HSE06-D3(BJ) on r2SCAN+rVV10 geometries run on monolayer PtSe2 on a polar monolayer of CuBiP2Se6, √3×√3 on 1×1 cells, rotated by 30°, the polar layer strained to fit, the polar layer's dipole towards PtSe2, which lies on its side with the Cu (remark: not checked against measurements) finished: change in electrostatic potential from the vacuum below to the vacuum above = 0.156 V